Calculations on the (101̄1) Ag₂Cu₃ surface (R3̄m, rhombohedral) (film 7.0 angstroms in thickness) with HSE (remark: doubtful) yield a DOS within ~0.2 eV of EF of 0.202 states/eV per atom.